transition-state theory on r2SCAN+rVV10 run on bare tungsten(110), HfCl4 adsorbed on a full inhibitor layer of 1,2,4-triazole (bound by triazole → C2H3N3*; 2.7 per nm²), less one molecule per cell,, at a gas pressure of 10 Pa, in a 1.48 nm² simulation cell (remark: not checked against measurements; with estimated vibrations) finished: log10 of the equilibrium fractional coverage by the intact molecule, ignoring reactions (250 °C) = 0.0
r2SCAN+rVV10 run on HfO2 (T phase, P42/nmc symmetry), εxx = εyy = +3% referred to the polar phase's (101) plane, this phase's own lowest-energy orientation (remark: the tetragonal cell is distorted, and is tetragonal only on average) finished: volume per cation site = 33.70 Å³, mean in-plane stress (positive if tensile) = 2.4 GPa
LAK on r2SCAN geometries run on amorphous InGaZnO4 (cooled at 270 K/ps), Zn atom (bonded to 4 O; 3.75 Å from the defect) at interstitial H (charge +1; as a hydroxyl; nearest metals Zn at 2.5 Å, Zn at 2.5 Å, In at 2.7 Å, Ga at 3.0 Å and Ga at 3.0 Å) (remark: such values missed their lab check; a learned potential made the glass; the sign means little, as η is near 1) finished: quadrupole coupling C_Q of ⁶⁷Zn = -10.6 MHz
r2SCAN run on interstitial oxygen in amorphous gallium zinc oxide (Ga:Zn = 1:5), at a site where it rests at charge 0 as a peroxide ion, with O bonded to Ga at 1.93 Å, Zn at 2.03 Å, Zn at 2.18 Å, and O bonded to Zn at 2.07 Å, Ga at 2.25 Å, Fermi level at the conduction band minimum, against ½O2 (remark: a learned potential made the glass; not checked against measurements, and a related check on crystals missed; a single hole may be bound too weakly; one site in one model) finished: formation energy (charge -1) = -0.31 eV
r2SCAN+rVV10 run on lone lithium (Li) atom on free-standing monolayer h-BN with a six-atom vacancy cluster forming one ring, adsorbed state, 66-atom supercell of the sheet finished: highest filled level relative to the vacuum (on the atom's side) = -4.61 eV, lowest empty level relative to the vacuum (on the atom's side) = -2.81 eV
r2SCAN+rVV10 run on otherwise clean Si (001)-2×1 surface with −3.0% in-plane lattice strain, reaction SiH2Cl* → SiH2* + Cl* (decomposition of an adsorbed fragment; the group's Cl moves to a surface Si atom that is three or more bonds from its site, and its Si atom bonds to a surface Si atom that is two bonds from its site) at the two atoms of one dimer (Si-SiH2Cl and Si-Cl), 2.22 nm² supercell (remark: this method missed its lab check on barriers; a state with two lone dangling bonds may have a lower, spin-polarized form) finished: activation barrier = 0.49 eV, reverse barrier = 1.10 eV
HSE06-D3(BJ)//r2SCAN+rVV10 run on a-SiO2 slab with 4.1 surface OH per nm², reaction O-[C4H12NSi]* + HfCp2Cl2 → O-Hf(C5H5)2Cl* + [C4H12NSi]Cl (HfCp2Cl2 = dichlorobis(cyclopentadienyl)hafnium) at a full inhibitor layer of bis(dimethylamino)dimethylsilane (bound by SiMe2(NMe2)2 + H* → SiC4H12N* + C2H7N; 2.1 per nm²), less one molecule per cell,, surface cell area 1.45 nm² (remark: not checked against measurements; a spectator ligand has slipped on or left its metal; one patch of a glass that a learned potential made; the reference layer relaxed to a lower form; the slab has a lower form) finished: transition-state energy (relative to the separated reactants) = 2.20 eV, activation barrier (from the adsorbed state) = 3.19 eV
r2SCAN on r2SCAN+rVV10 geometries run on Ru(0001) slab with an ordered (2×2) overlayer of O adatoms in threefold hcp positions (¼ monolayer), C atom (bonded to 2 H and 2 C) of intact adsorbed (2,4-dimethylpentadienyl)(ethylcyclopentadienyl)ruthenium, adsorbate coverage of 0.99 per nm² finished: Bader charge of C (ground state) = 0.04 e